Task: estimate the r2SCAN result for La2Be2TiO7 (P21).
Answer: net moment 0.00 μB per atom

Task: estimate the r2SCAN+rVV10 result for SrS2 (I4/mcm, no. 140).
Answer: energy of formation -1.66 eV per atom

Q: What does r2SCAN give for V2ReIr (Fm-3m, no. 225)?
A: The largest atomic moment is 0.89 μB, the magnetisation is 0.35 T, the size of the spin polarisation at Fermi level is 79 % and the lead of parallel spins over the best other order is 40 meV per magnetic atom.

Task: estimate the r2SCAN+rVV10 result for AgIn2VS4 (Fddd, no. 70) (spin-restricted).
Answer: volume 24.8 Å³ per atom

Task: estimate the GW (G₀W₀@HSE06) result for Ba5PHF8 (P4mm, no. 99).
Answer: calculated band gap 4.01 eV

Task: estimate the r2SCAN+U result for NiVO3 (Cmcm).
Answer: density 3.82 g/cm³ and energy above competing phases 61 meV/atom

Task: estimate the r2SCAN result for ZrTi2AuN (P4/mmm).
Answer: net moment 0.00 μB per atom

Q: What does PBE give for TiHg (P4/mmm)?
A: The density is 10.91 g/cm³, the energy above competing phases is 42 meV/atom, the cohesive energy is 2.76 eV/atom and the states at Fermi level is 0.74 per eV per atom.